First-principles data

| formula | symmetry | case | functional | remark | result |
|---|---|---|---|---|---|
| Nb5Ge | Cmmm, no. 65 | - | r²SCAN | - | resistivity at 300 K with current parallel to a 62 μΩ cm; ρ (I ∥ b) at 300 K 56 μΩ cm; resistivity parallel to c at 300 K 33 μΩ cm |
| Sr2ScGaO5 | Ima2, no. 46 | temperature: 300 K | r²SCAN | - | κph ∥ a 3.1 W/m·K; lattice thermal conductivity along [010] 3.1 W/m·K; κL along c 3.1 W/m·K |
| Ba2YInSe5 | Cmc21, no. 36 | - | r2SCAN+rVV10 and r2SCAN | - | average LO phonon energy 22 meV |
| ZrPdSn | F-43m | - | r²SCAN | - | specific heat at constant volume at 298 K 0.225 J/g·K |
| chalcopyrite-type ZnSnP2 | - | - | HSE06+SOC | - | Seebeck coefficient along a at zero doping and T = 900 K -364 μV/K; intrinsic Scc(900 K) -324 μV/K |
| AgAlSiO4 | I-4 | at 600 K | r²SCAN | - | frequency at 50% cumulative lattice thermal conductivity for 100 nm grains 146 cm⁻¹; frequency at 90% cumulative lattice thermal conductivity for 100 nm grains 495 cm⁻¹ |
| Mg2MnSe3 | Imm2 | - | r2SCAN+rVV10 and HSE06 | signs depend on the cell's orientation | piezoelectric constant e15 -0.22 C/m²; piezoelectric constant e24 0.21 C/m²; piezoelectric constant e31 -0.19 C/m²; piezoelectric constant e32 0.21 C/m²; piezoelectric constant e33 0.00 C/m² |
| Li6VCl8 Suzuki phase | - | - | r2SCAN+U and HSE06 | - | electronic part of the relative permittivity (εel) 2.89; ionic part of the relative permittivity 7.41; refractive index 1.70; birefringence Δn 0.000; R (below Eg) 0.067; electronic polarizability 24.9 Å³ per formula unit |